We ran r2SCAN+rVV10 on Ce2PbAt2 in P-3m1 and found that its layer ionisation energy is 4.44 eV, its layer electron affinity is 3.83 eV, its layer thickness between outermost nuclei is 7.71 Å, its layer strain when freed is 0.0 %, its layer spacing in the crystal is 11.12 Å and its shortest contact between layers is 4.33 Å.
When LiTl2AsS4 in No. 70 is calculated with r2SCAN+rVV10, the layer ionisation energy is 5.99 eV, the layer electron affinity is 3.61 eV, the layer thickness between outermost nuclei is 2.63 Å, the layer spacing in the crystal is 5.77 Å and the shortest contact between layers is 3.59 Å.
We ran r2SCAN+rVV10 on Te2SeO7 in No. 31 and found that its layer ionisation energy is 8.49 eV, its layer electron affinity is 4.76 eV, its layer thickness between outermost nuclei is 9.52 Å, its layer spacing in the crystal is 7.37 Å and its shortest contact between layers is 2.81 Å.
When Bi3IrS6 in P21/m is calculated with r2SCAN+rVV10, the layer ionisation energy is 4.51 eV, the layer electron affinity is 3.47 eV, the layer thickness between outermost nuclei is 7.83 Å, the layer spacing in the crystal is 8.50 Å and the shortest contact between layers is 3.10 Å.
We ran r2SCAN+rVV10 on AuInTe2 in Pbcn and found that its layer ionisation energy is 5.89 eV, its layer electron affinity is 4.01 eV, its layer thickness between outermost nuclei is 3.87 Å, its layer spacing in the crystal is 6.49 Å and its shortest contact between layers is 3.50 Å.
We ran r2SCAN+rVV10 on IrF3 in No. 12 and found that its layer ionisation energy is 6.95 eV, its layer electron affinity is 4.57 eV, its layer thickness between outermost nuclei is 1.99 Å, its layer spacing in the crystal is 4.23 Å and its shortest contact between layers is 2.83 Å.
We ran r2SCAN+rVV10 on Tl2TeF in C2/m and found that its layer ionisation energy is 4.52 eV, its layer electron affinity is 2.68 eV, its layer thickness between outermost nuclei is 3.51 Å, its layer spacing in the crystal is 5.70 Å and its shortest contact between layers is 3.26 Å.
We ran r2SCAN+rVV10 on SnTeS4 in P2/m and found that its layer ionisation energy is 6.12 eV, its layer electron affinity is 5.11 eV, its layer thickness between outermost nuclei is 3.05 Å, its layer spacing in the crystal is 5.96 Å and its shortest contact between layers is 3.61 Å.